With r2SCAN + T-matrix and Boltzmann transport, we obtain for Cu on B's site in BN (space group F-43m) (charge -2, no free-carrier scattering, 1e20 defects/cm³) (remark: this method missed its lab check on dopants that give free carriers; the defect's scattering is probably a little low) a lattice thermal conductivity κL at 300 K for a boundary mean free path of 20 nm of 54.1 W m⁻¹ K⁻¹, a lattice thermal conductivity κL at 300 K for a boundary mean free path of 100 nm of 128 W m⁻¹ K⁻¹ and a lattice thermal conductivity κL at 300 K for a boundary mean free path of 1000 nm of 217 W m⁻¹ K⁻¹.
Calculations on a H interstitial defect in wurtzite indium(III) nitride (space group P6₃mc, #186) (defects of charge +1 at 1 × 10²⁰ cm⁻³, no scattering by free electrons or holes) with r2SCAN + T-matrix and Boltzmann transport (remark: this method missed its lab check on dopants that give free carriers; the defect's scattering is probably a little low; rough, as an atom is too loosely held to be harmonic) yield a phonon thermal conductivity normal to the c-axis at 300 K of 61.1 W m⁻¹ K⁻¹ and a lattice thermal conductivity along the c axis at 300 K of 69.1 W m⁻¹ K⁻¹.
Calculations on Sn incorporated on the Ga sublattice in zinc-blende gallium(III) antimonide (+1 charge state, excluding phonon scattering by free carriers) with HSE06 (partly with r2SCAN force constants) + T-matrix and Boltzmann transport (remark: the same calculation in r2SCAN missed its lab check on dopants that give free carriers; the defect's scattering is probably a little low) yield a lattice thermal conductivity κL (300 K, 1e17 defects/cm³) of 40.8 W m⁻¹ K⁻¹, a phonon heat conductivity for 1 × 10¹⁸ defects per cubic centimetre at 300 K of 40.7 W m⁻¹ K⁻¹, a κph (T = 300 K, n_def = 1 × 10¹⁹ cm⁻³) of 39.6 W m⁻¹ K⁻¹, a phononic thermal conductivity at 300 K with 1 × 10²⁰ defects per cubic centimeter of 32.5 W m⁻¹ K⁻¹ and a lattice thermal conductivity κL (300 K, 1e21 defects/cm³) of 17.0 W m⁻¹ K⁻¹.
With HSE06 (partly with r2SCAN force constants) + T-matrix and Boltzmann transport, we obtain for Ce on Al's site in wurtzite AlN (space group P63mc) (charge +1, no free-carrier scattering, 1e20 defects/cm³, averaged over directions) (remark: the same calculation in r2SCAN missed its lab check on dopants that give free carriers; the defect's scattering is probably a little low) a lattice thermal conductivity κL at 300 K for a boundary mean free path of 20 nm of 28.1 W m⁻¹ K⁻¹, a lattice thermal conductivity κL at 300 K for a boundary mean free path of 100 nm of 56.1 W m⁻¹ K⁻¹ and a lattice thermal conductivity κL at 300 K for a boundary mean free path of 1000 nm of 80.8 W m⁻¹ K⁻¹.